Simulation summary

Compound  Symmetry  System  Functional  Shortest Ti–Te bond length, q = +2 [Å]  Magnitude of the Ti displacement from its lattice site for defect charge +2 [Å]  Shortest Ti–Te bond length, q = +1 [Å]  Magnitude of the Ti displacement from its lattice site for defect charge +1 [Å]
CdMg$_3$Te$_4$  No. 215  Cd-site Ti ($\mathrm{Ti_{Cd}}$), an ordered alloy  HSE06  2.62  0.01  2.72  0.01